{"formula": "1L PbI₂ contacted by Bi(01-12)", "xc": "r2SCAN+rVV10 with HSE06 band edges", "remark": "this method failed a lab check: a barrier's change between two contacts, against spectra", "Schottky barrier Φn [eV]": -0.194}
{"formula": "film of Nb₂Si₂O₉ on Ge", "xc": "r2SCAN with hybrid band edges", "remark": "a learned potential made the glass; this method failed its lab check", "electron barrier from Ge into Nb₂Si₂O₉ [eV]": 1.228}
{"formula": "ScNi₂(110) [Fd-3m] contact to Sr₂Nb₂O₇(010) [Cmc2₁]", "xc": "r2SCAN+rVV10 with HSE06 band edges", "remark": "this method failed a lab check: a barrier's change between two metals on one substrate", "Schottky barrier Φn [eV]": 0.07}
{"formula": "YIn/F-terminated diamond(110)", "xc": "r2SCAN with HSE06 band edges", "remark": "this method failed its lab check", "Schottky barrier Φn [eV]": 2.21}
{"formula": "TaAs(001) [I4₁md] contact to Bi₁₂GeO₂₀(100) [I23]", "xc": "r2SCAN+rVV10 with HSE06 band edges", "remark": "this method failed a lab check: a barrier's change between two metals on one substrate", "Schottky barrier Φn [eV]": 0.90}
{"formula": "Fm-3m ZrB12(100) on Pbca ZnAs(100)", "xc": "r2SCAN+rVV10 with HSE06 band edges", "remark": "this method failed a lab check: a barrier's change between two metals on one substrate", "Schottky barrier Φn [eV]": 0.74, "Schottky barrier Φp [eV]": 0.17}
{"formula": "ScAs(100) [Fm-3m] contact to Bi₂In₄S₉(001) [P2₁/m]", "xc": "r2SCAN+rVV10 with HSE06 band edges", "remark": "this method failed a lab check: a barrier's change between two metals on one substrate", "Schottky barrier Φn [eV]": 0.53}
{"formula": "film of La₀.₉Sr₀.₁O₁.₄₅ on Si", "xc": "r2SCAN with hybrid band edges", "remark": "a learned potential made the glass; this method failed its lab check", "electron barrier from Si into La₀.₉Sr₀.₁O₁.₄₅ [eV]": 1.499}
{"formula": "film of TiO₂ on 1L MoTe₂", "xc": "r2SCAN with hybrid band edges", "remark": "a learned potential made the glass; this method failed its lab check", "electron barrier from MoTe₂ into TiO₂ [eV]": -0.154}
{"formula": "1L Bi₂Se₃ contacted by MoSi₂(110)", "xc": "r2SCAN+rVV10 with HSE06 band edges", "remark": "the sheet didn't stay whole; this method failed a lab check: a barrier's change between two contacts, against spectra", "Schottky barrier Φn [eV]": -0.879}
{"formula": "Tm/InAlP₂(001)", "xc": "r2SCAN with HSE06 band edges", "remark": "this method failed a lab check: a barrier's change between two contacts on one III–V crystal; this method failed a lab check: a barrier's change between two nitrides or other such compounds on Si or Ge; 4f levels left out", "Schottky barrier Φn [eV]": 0.49, "Schottky barrier Φp [eV]": 1.75}
{"formula": "ScGe₂(021) [Cmcm] contact to BiScO₃(010) [Cc]", "xc": "r2SCAN+rVV10 with HSE06 band edges", "remark": "this method failed a lab check: a barrier's change between two metals on one substrate", "Schottky barrier Φn [eV]": 0.50, "Schottky barrier Φp [eV]": 3.02}
{"formula": "TaC(100) [Fm-3m] contact to SnS(100) [Pnma]", "xc": "r2SCAN+rVV10 with HSE06 band edges", "remark": "this method failed a lab check: a barrier's change between two metals on one substrate", "Schottky barrier Φn [eV]": -0.01}
{"formula": "Pt₂Si(100) [I4/mmm] contact to PbSe(100) [Fm-3m]", "xc": "r2SCAN+rVV10 with HSE06 band edges", "remark": "this method failed a lab check: a barrier's change between two metals on one substrate", "Schottky barrier Φn [eV]": -0.06}
{"formula": "CaAg(001) [Cmcm] contact to Bi₂SiO₅(100) [Cmc2₁]", "xc": "r2SCAN+rVV10 with HSE06 band edges", "remark": "this method failed a lab check: a barrier's change between two metals on one substrate", "Schottky barrier Φn [eV]": 0.50}
{"formula": "1L Bi₂Te₃ contacted by TiN(110)", "xc": "r2SCAN+rVV10 with HSE06 band edges", "remark": "this method failed a lab check: a barrier's change between two contacts, against spectra", "Schottky barrier Φn [eV]": -1.038, "Schottky barrier Φp [eV]": 1.476}
{"formula": "Mo₂C(010) [Pbcn] contact to GeSe(100) [Pnma]", "xc": "r2SCAN+rVV10 with HSE06 band edges", "remark": "this method failed a lab check: a barrier's change between two metals on one substrate", "Schottky barrier Φn [eV]": 0.10, "Schottky barrier Φp [eV]": 1.23}
{"formula": "1L Bi₂Se₃ contacted by Pt(100)", "xc": "r2SCAN+rVV10 with HSE06 band edges", "remark": "the sheet didn't stay whole; this method failed a lab check: a barrier's change between two contacts, against spectra", "Schottky barrier Φn [eV]": -0.575}
{"formula": "I4/mmm ZrH2(101) on I4mm Pb2ZrTiO6(110) [perovskite (100)]", "xc": "r2SCAN+rVV10 with HSE06 band edges", "remark": "this method failed a lab check: a barrier's change between two metals on one substrate", "Schottky barrier Φn [eV]": 0.01, "Schottky barrier Φp [eV]": 3.10}
{"formula": "Ta₂Te₃(20-1) [C2/m] contact to GeSb₂Te₄(0001) [R-3m]", "xc": "r2SCAN+rVV10 with HSE06 band edges", "remark": "this method failed a lab check: a barrier's change between two metals on one substrate", "Schottky barrier Φn [eV]": 0.21, "Schottky barrier Φp [eV]": -0.08}
{"formula": "film of Sc₀.₇Ca₀.₃O₁.₃₅ on Si", "xc": "r2SCAN with hybrid band edges", "remark": "a learned potential made the glass; this method failed its lab check", "electron barrier from Si into Sc₀.₇Ca₀.₃O₁.₃₅ [eV]": 1.978}
{"formula": "RhSi/CdZnTe₂(001)", "xc": "r2SCAN with HSE06 band edges", "remark": "this method failed a lab check: a barrier's change between two contacts on one III–V crystal; this method failed a lab check: a barrier's change between two nitrides or other such compounds on Si or Ge", "Schottky barrier Φn [eV]": 0.41, "Schottky barrier Φp [eV]": 1.07}
{"formula": "C2/m Sr2Ru3O10(10-1) on P4/nmm Bi2OS2(001)", "xc": "r2SCAN+rVV10 with HSE06 band edges", "remark": "this method failed a lab check: a barrier's change between two metals on one substrate", "Schottky barrier Φn [eV]": 0.06, "Schottky barrier Φp [eV]": 0.61}
{"formula": "monolayer Bi2Te3 on Pb(111)", "xc": "r2SCAN+rVV10 with HSE06 band edges", "remark": "this method failed a lab check: a barrier's change between two contacts, against spectra", "Schottky barrier Φn [eV]": -0.923, "Schottky barrier Φp [eV]": 1.361}
{"formula": "CoSi₂(110) [Fm-3m] contact to Bi₂SiO₅(100) [Cmc2₁]", "xc": "r2SCAN+rVV10 with HSE06 band edges", "remark": "this method failed a lab check: a barrier's change between two metals on one substrate", "Schottky barrier Φn [eV]": 1.09}
{"formula": "Ca(110) [Fm-3m] contact to Bi₂SiO₅(110) [Cmc2₁]", "xc": "r2SCAN+rVV10 with HSE06 band edges", "remark": "this method failed a lab check: a barrier's change between two metals on one substrate", "Schottky barrier Φn [eV]": 0.19}
{"formula": "film of Sc₀.₇Y₀.₃O₁.₅ on GaN", "xc": "r2SCAN with hybrid band edges", "remark": "a learned potential made the glass; this method failed a lab check: barrier for electrons", "electron barrier from GaN into Sc₀.₇Y₀.₃O₁.₅ [eV]": 1.901}
{"formula": "ErAu/β-Ga₂O₃(100)", "xc": "r2SCAN with HSE06 band edges", "remark": "this method failed its lab check; 4f levels left out", "Schottky barrier Φn [eV]": 0.07}
{"formula": "PdSn3 on GaAs(110)", "xc": "r2SCAN with HSE06 band edges", "remark": "this method failed its lab check", "Schottky barrier Φn [eV]": 0.72, "Schottky barrier Φp [eV]": 0.50}
{"formula": "BaNb₄O₆(100) [P4/mmm] contact to BiInO₃(110) [Pna2₁]", "xc": "r2SCAN+rVV10 with HSE06 band edges", "remark": "this method failed a lab check: a barrier's change between two metals on one substrate", "Schottky barrier Φn [eV]": 1.31}
{"formula": "monolayer BiOBr on Mo(110)", "xc": "r2SCAN+rVV10 with HSE06 band edges", "remark": "this method failed a lab check: a barrier's change between two contacts, against spectra", "Schottky barrier Φn [eV]": -0.738}
{"formula": "Zr/Ga₂AsSb(110)", "xc": "r2SCAN with HSE06 band edges", "remark": "this method failed a lab check: a barrier's change between two contacts on one III–V crystal; this method failed a lab check: a barrier's change between two nitrides or other such compounds on Si or Ge", "Schottky barrier Φn [eV]": 0.10}